Simulation summary

Li4CrO5 (space group P-1)
functional: HSE06
theoretical band-gap energy: 2.55 eV

HfZr5N6 (space group C2/m)
functional: r²SCAN
B<sub>0</sub>: 266 GPa